Calculated properties

Calculations on the Cs₂PtC₂(112̄0) surface [#164] (11.5 Å thick) with LAK yield an electron affinity of 0.97 eV.